According to rSCAN, AgIn (space group P3m1) (remark: doubtful) has a density of electronic states g(E) within roughly 0.2 eV on either side of the Fermi level of 0.289 states/eV per atom.

At the PBE level, AgTe₂Se (space group I4/mmm) (remark: doubtful: it includes the strain energy of another functional's geometry) shows a formation energy of 0.0 eV/atom.

As measured, MoO2 (P21/c) has a work function of 5.9 eV (photoemission spectroscopy). At the revPBE level, the rutile-type molybdenum dioxide(001) surface (6.7 Å thin film) shows a vacuum work function of 3.7 eV.

At the PBE+rVV10L level, a sheet of BiSbTe₃ shows a VBM depth below vacuum of 5.1 eV.

According to rev-vdW-DF2, V_W⁰ (next to 6 S) in WSSe (space group P6̄m2) (24 atoms/cell) has an average outward breathing displacement of the defect's nearest neighbours of 0.031 angstrom and a displacement d_max of the most displaced host atom of 0.084 angstrom.

According to PBE, V_Si⁰ in 3C-silicon carbide (32 atoms/cell) has a net spin magnetic moment per cell of 2 μ_B and a largest atomic spin magnetic moment of 0.139 μ_B.

According to MACE-MPA-0+D3(BJ) (machine-learned potential), BiSb₃Se₂Te₄ (space group Pm) has a volume of 30 Å3/atom.

At the HSE06@PBE level, the α-quartz germanium oxide(0001) surface (7.6 Å thin film) shows a VBM depth below vacuum of 9.6 eV.

According to r²SCAN+rVV10, the Mg₅S₄Te(100) surface (space group I4̄m2) (8.3 Å thin film) has a theoretical minimum direct energy gap of 2.375 eV.

At the PBE level, the (010) surface of TaNbCN (space group Cm) (9.0 Å film) shows a mean nearest-neighbour distance of 2.148 angstrom, a vertical distance between the film's topmost and bottommost nuclei of 7.338 angstrom and a smallest interatomic separation of 2.006 angstrom.

According to PBEsol, a (0001) film of Ni (about 12 Å thick, with Co for the outermost Ni) has a net magnetic moment μ of 1.0 μB per atom.

According to PBE, W_S⁰ in NbWSSe₃ (space group Pmm2) (24 atoms/cell) (remark: doubtful: the cells may differ in a second way, such as a distortion that only some of them made, so their differences needn't come from the stated change) has a density of electronic states g(E) within roughly 0.4 eV on either side of the Fermi level of 0.371 states/eV per atom.

According to PET-OMat-S (machine-learned potential), Ga₂AlAs₂N (space group Pm) has a K_0 of 81 GPa.

Experimentally, the (110) surface of ZnTe (F-43m) has a surface energy of 0.56 J/m² ((110) face, fracture energy, fracture experiments). According to PBE, the (110) surface of ZnTe (space group F-43m) (4.3 Å film) (remark: doubtful: it includes the strain energy of another functional's geometry) has a surface energy γ of 0.3 J/m2.

At the PBEsol level, the Pt2Mo-type VNi₂(001) surface (11.3 Å thin film) shows a density of electronic states g(E) within roughly 0.2 eV on either side of the Fermi level of 1.210 states/eV per atom.

At the RPBE+D3 level, the In₃Al₃P₃Sb₂As(101̄0) surface (space group P31m) (18.9 Å thin film) shows a VBM depth below vacuum of 4.4 eV.

According to PET-OMAD-S (machine-learned potential), the (11-20) surface of CdSnAs2 (space group R-3m) (7.9 Å film) has a surface energy γ of 0.6 J/m2.

Measurements on TiN (Fm-3m) find a work function of 3.74 eV. At the PBEsol level, the (110) facet of osbornite (titanium mononitride) (10.4 Å thin film) shows a vacuum work function of 3.2 eV.

At the r²SCAN level, HfTaC₂ (space group Cm) shows a formation energy of -1.0 eV/atom.

At the PBE+D3(BJ) level, Sb_Se (site 3 of 3) in HfTiSSe₃ (space group P3m1) (site fraction 1/12) shows a density of electronic states g(E) within roughly 0.4 eV on either side of the Fermi level of 0.314 states/eV per atom.

At the revPBE+D3(BJ) level, the CdZnSe₂(112̄0) surface (space group R3m) (6.3 Å thin film) shows an EA of 3.8 eV.

At the r²SCAN+D3(BJ) level, a sheet of gold monobromide (space group P4₂/ncm) (3-layer slab) shows a conduction-band effective mass of 0.71 m0.

According to PBEsol, ScInAl2O6 (space group R3) has an a of 5.104 angstrom and a cell length c of 13.26 angstrom.

At the PBE level, the TaPbSe₂(112̄0) surface (space group P6̄m2) (7.0 Å thin film) shows a mean nearest-neighbour distance of 2.663 angstrom, a vertical distance between the film's topmost and bottommost nuclei of 5.477 angstrom and a smallest interatomic separation of 2.462 angstrom.